Computed values

According to PBE+D3(BJ), trigonal S4Se4Sn3Ti (P3m1) (-1.5% (0001) biaxial strain) has an E(ε) − E(0) of 4.826 meV/atom and a mean biaxial stress (tension positive) of -2.195 GPa. According to PET-MAD-S 1.6 (machine-learned potential), rock salt SSr (Fm-3m) (+1.2% (110) biaxial strain) has an E(ε) − E(0) of 2.530 meV/atom and a mean biaxial stress (tension positive) of 1.223 GPa. At the GGA-PBE level, hexagonal ordered Ge0.5Si0.5O2 (P6_3) ((0001) biaxial strain, ε∥ = -3%, ε⊥ = 0) shows an E(ε) − E(0) of 9.082 meV/atom and a mean biaxial stress (tension positive) of -2.727 GPa. According to GGA-PBEsol, tetragonal As2Ga4InSb3 (I-4m2) (+1.6% (001) biaxial strain) (remark: doubtful) has an E(ε) − E(0) of 3.349 meV/atom.